We ran DD-RSH-CAM on hafnium-site niobium (Nb_Hf) in magnesium hafnium oxide MgHf2O5 (Cmcm, No. 63) and found that its (+1/0) donor level above the valence band is 4.87 eV, its (+1/0) donor level below the conduction band is 3.19 eV, its (0/-1) acceptor level above the valence band is 6.21 eV, its (0/-1) acceptor level below the conduction band is 1.85 eV, its (-1/-2) double acceptor level above the valence band is 7.58 eV and its (-1/-2) double acceptor level below the conduction band is 0.48 eV. When nitrogen at an interstitial site (N_i) in LiNbO3-type lithium tantalate is calculated with r2SCAN with HSE06 band edges, the (+5/+4) transition level above the valence band is 1.14 eV, the (+5/+4) transition level below the conduction band is 4.25 eV, the (+4/+3) transition level above the valence band is 1.44 eV, the (+4/+3) transition level below the conduction band is 3.94 eV, the (0/-1) acceptor level above the valence band is 3.31 eV and the (0/-1) acceptor level below the conduction band is 2.08 eV. We ran r2SCAN+rVV10 with HSE06 band edges on tellurium-site nitrogen (N_Te) in Ag2CdGeTe2Se2 (C2, No. 5) and found that its (0/-1) acceptor level above the valence band is 0.05 eV and its (0/-1) acceptor level below the conduction band is 0.74 eV. We ran r2SCAN with HSE06 band edges on arsenic-site carbon (C_As) in CuAl3As2Se2 (P-4m2, No. 115) and found that its (0/-1) acceptor level above the valence band is 0.14 eV and its (0/-1) acceptor level below the conduction band is 1.89 eV. We ran r2SCAN with HSE06 band edges on a beryllium vacancy (V_Be) in zinc beryllium sulfide Zn3BeS4 (I-42m, No. 121) (remark: further charges may be stable) and found that its (+2/0) transition level above the valence band is 0.50 eV, its (+2/0) transition level below the conduction band is 3.50 eV, its (-1/-2) double acceptor level above the valence band is 1.38 eV and its (-1/-2) double acceptor level below the conduction band is 2.62 eV. When hydrogen at an interstitial site (H_i) in Rh2O3(II)-type gallium(III) oxide is calculated with r2SCAN with HSE06 band edges, the (+1/0) donor level above the valence band is 4.28 eV and the (+1/0) donor level below the conduction band is 0.01 eV. When tin-site antimony (Sb_Sn) in MgSnAsP (I212121, No. 24) is calculated with DD-RSH-CAM, the (+1/0) donor level above the valence band is 1.61 eV and the (+1/0) donor level below the conduction band is 0.25 eV. We ran r2SCAN with HSE06 band edges on tin-site nitrogen (N_Sn) in MgAgAs-type ScAuSn and found that its (0/-1) acceptor level above the valence band is 0.03 eV and its (0/-1) acceptor level below the conduction band is 0.28 eV. When a vacancy of Be next to a vacancy of O in wurtzite BeO (P63mc) is calculated with hybrid DFT (HSE06), the (-1/-2) double acceptor level above the valence band is 5.87 eV and the (-1/-2) double acceptor level below the conduction band is 3.71 eV. We ran r2SCAN with HSE06 band edges on zirconium-site aluminum (Al_Zr) in wurtsalt ZnZrN2 and found that its (0/-1) acceptor level above the valence band is 0.01 eV and its (0/-1) acceptor level below the conduction band is 3.20 eV. When selenium-site antimony (Sb_Se) in In3AsSe3 (Cm, No. 8) (Wyckoff site 2a, x = 0.68, y = 0, z = 0.53) is calculated with r2SCAN+rVV10 with HSE06 band edges (remark: further charges may be stable), the (0/-1) acceptor level above the valence band is 0.48 eV and the (0/-1) acceptor level below the conduction band is 0.42 eV. We ran r2SCAN with HSE06 band edges on oxygen-site fluorine (F_O) in γ-tricalcium phosphate (direct coordinates 0 0 0.32, Wyckoff symbol 6c) and found that its (+1/-1) transition level above the valence band is 5.01 eV and its (+1/-1) transition level below the conduction band is 2.48 eV. We ran hybrid DFT (HSE06) on a titanium interstitial (Ti_i) in PTO (C2/c, No. 15) (remark: further charges may be stable) and found that its (+4/+3) transition level above the valence band is 2.30 eV, its (+4/+3) transition level below the conduction band is 1.56 eV, its (+3/+2) triple donor level above the valence band is 3.06 eV, its (+3/+2) triple donor level below the conduction band is 0.79 eV, its (+2/+1) double donor level above the valence band is 3.44 eV and its (+2/+1) double donor level below the conduction band is 0.41 eV. We ran r2SCAN+rVV10 with HSE06 band edges on cadmium-site promethium (Pm_Cd) in ordered Cd0.5Zn0.5Se (Pmn21, No. 31) (remark: 4f levels left out) and found that its (+1/0) donor level above the valence band is 1.83 eV and its (+1/0) donor level below the conduction band is 0.02 eV. We ran r2SCAN with HSE06 band edges on a cesium vacancy (V_Cs) in cesium hydroxide (Pnma, No. 62) (remark: further charges may be stable) and found that its (0/-1) acceptor level above the valence band is 1.54 eV and its (0/-1) acceptor level below the conduction band is 3.89 eV. When a cesium vacancy (V_Cs) in cesium telluride Cs2Te3 (Cmc21, No. 36) (Wyckoff site 4a, x = 0, y = 0.08, z = 0) is calculated with hybrid DFT (HSE06) (remark: further charges may be stable), the (+1/-1) transition level above the valence band is 0.35 eV and the (+1/-1) transition level below the conduction band is 0.82 eV.